Cs4GeCl6 in R-3c
functional: r2SCAN+rVV10
electron DOS effective mass: 1.1 m0
effective density of states for electrons at room temperature: 2.9e+19 cm⁻³
spacing of the two lowest CBs: 0.26 eV
hole effective mass: 8.6 m0
valence band DOS mass: 9.9 m0
VB effective density of states at room temperature: 7.8e+20 cm⁻³

H2O in C2221
functional: r2SCAN+rVV10
effective mass of electrons along the crystallographic a axis: 0.56 m0
electron effective mass along the b axis: 0.56 m0
electron mass parallel to the c-axis: 0.57 m0

AcNpPO2 in Cmcm
functional: r2SCAN meta-GGA
total magnetic moment per atom: 0.60 Bohr magnetons per atom

TlCaVO4 in P21/m
functional: HSE06 hybrid DFT
calculated smallest direct gap: 5.07 eV
bandgap calculated with spin–orbit coupling (SOC): 4.74 eV
calculated Eg^dir (with SOC): 5.03 eV

HfZrRh6 in P4/mmm
functional: r2SCAN meta-GGA
Bader partial charge averaged over Hf sites: 1.79 e
Bader partial charge averaged over Zr sites: 1.75 e
Bader partial charge averaged over Rh sites: -0.59 e

NiCl2F2 in P4/mbm
functional: r2SCAN+U+rVV10
total magnetic moment per atom: 0.00 Bohr magnetons per atom

CuInF5 in C2/c
functional: HSE06 hybrid DFT
largest sphere-integrated Cu moment magnitude: 0.83 Bohr magnetons

YMgPt2 in P4/mmm
functional: r2SCAN meta-GGA
principal component of the electric field gradient at the yttrium site: 0.34 ×10²¹ V/m²
Y quadrupolar asymmetry parameter ηQ: 0.00
principal component of the electric field gradient at the magnesium site: 0.12 ×10²¹ V/m²
Mg quadrupolar asymmetry parameter ηQ: 0.00
absolute value of the nuclear quadrupole coupling constant of magnesium: 0.589 MHz
highest NQR transition frequency for Mg: 0.177 MHz

Ag2CuMgCl6 in P1
functional: r2SCAN meta-GGA
shortest Cu–Cl bond length: 2.31 Å
shortest Mg–Cl bond length: 2.42 Å
shortest Ag–Cl bond length: 2.55 Å

Y3Cu2Zn in P4/mmm
functional: r2SCAN meta-GGA
CIE L*: 72
a* coordinate in CIELAB color space: -2
color parameter b*: 7
CIELAB chroma: 7

CrMnCoGe in F-43m
functional: r2SCAN meta-GGA
400–700 nm absorption cross section per volume of a sphere in water in the small-particle limit: 12 μm²/μm³
700–1350 nm absorption cross section per volume of a sphere in water in the small-particle limit: 3.3 μm²/μm³

RbS3 in P-1
functional: r2SCAN+rVV10 shifted to the HSE06 gap
photon energy hν at the 10 per micron onset of direct absorption: 1.60 eV
ideal solar cell efficiency η (thickness L = 0.5 μm, direct absorption): 30.9 %

Tl2HfI2Br4 in C2/m
functional: r2SCAN+rVV10
Bader partial charge averaged over Tl sites: 0.71 e
Bader partial charge averaged over Hf sites: 2.24 e
Bader partial charge averaged over I sites: -0.56 e
Bader partial charge averaged over Br sites: -0.64 e

YbCoGaO4 in R3m
functional: r2SCAN+U shifted to the HSE06 gap
photon energy hν at the 1 per micron onset of direct absorption: 3.06 eV
calculated offset of the absorption onset above the band gap: 0.00 eV
photon energy hν at the 10 per micron onset of direct absorption: 3.24 eV
absorption coefficient at 589 nm from direct transitions: 0.00 per μm
ideal solar cell efficiency η (thickness L = 0.5 μm, direct absorption): 3.9 %

CePtSi in I41md
functional: r2SCAN meta-GGA
N(EF): 1.01 per eV per atom

Ca3Y4S8 in C2/m
functional: r2SCAN meta-GGA
formation energy per atom: -2.39 eV per atom